DFT results

| Crystal | Space group | Functional | Mean ε2 over 800–2500 nm (interband only, no Drude term) |
|---|---|---|---|
| TiPdAl5 | P4/mmm | r2SCAN | 23 |
| Ba2CuAu6Sn | C2/m | r2SCAN | 33 |
| Ba2ZnSn3 | Fmmm | r2SCAN | 15 |
| BaYPd2In4 | Amm2 | r2SCAN | 36 |
| SrRhBi3 | Pmn21 | r2SCAN+rVV10 | 31 |
| NiRhPt2 | I4/mmm | r2SCAN | 74 |
| Sr2Ca3Mg | Cmmm | r2SCAN | 24 |
| Cs2PdAt6 | Fm-3m | r2SCAN+rVV10 | 11 |
| Ti3C2O | C2/m | r2SCAN | 25 |
| ZrTi2Ge | Cmcm | r2SCAN | 29 |
| La8As3NTe4 | R-3m | r2SCAN+rVV10 | 9.0 |
| Ta2MoMn | Pmma | r2SCAN | 31 |